With r2SCAN+rVV10, we obtain for the band of the antisymmetric Hf-Cl stretch of Cl bonded to Hf (one mode per cell) at the reacting site before the step O-HfCl3* + NH3 → O-HfCl2(NH2)* + HCl (earlier: HfCl4 binds at O-H and loses Cl as HCl) on α-cristobalite SiO2(101) with 4.9 single silanols per nm² (1.6 nm² cell) (remark: not checked against measurements; less sure, as it couples to atoms that were held) a surface-normal component of the infrared intensity per cell of 5.1 km/mol.